Crystal; Symmetry; Theory; Largest sphere-integrated Mn moment magnitude [Bohr magnetons]
Mn(AsF6)2; I-42d; HSE06; 4.35